Calculated properties

| Formula | Space group | System | Method | Remark | Isotropic hyperfine parameter a for ²⁷Al [MHz] | ²⁷Al dipolar hyperfine coupling b (A∥ = a_iso + 2b) [MHz] |
|---|---|---|---|---|---|---|
| wurtzite AlN | P63mc | Ge on Al's site next to Si on Al's site, charge -1, spin 1/2, about Cs symmetry, nucleus: Al with 4 N at 1.87 to 1.90 Å, 5.12 Å from the atom with the most spin, mean of 2 alike | HSE06 hybrid DFT | this charge is never the stable one; the isotropic part lacks core polarization | 17.6 | 1.10 |
| corundum (aluminum oxide) | - | Hf_Al–Hf_Al, charge 0, spin 1, about Ci symmetry, nucleus: Al with 6 O at 1.77 to 2.03 Å, 3.32 Å from the atom with the most spin, mean of 2 alike | HSE06 hybrid DFT | the ground state is unsure; the isotropic part lacks core polarization | 14.2 | 0.92 |